With r2SCAN+D3(BJ), we obtain for TiHfZrTaSe8 in Cm (at 4 GPa) a density of electronic states g(E) within roughly 0.4 eV on either side of the Fermi level of 0.317 states/eV per atom.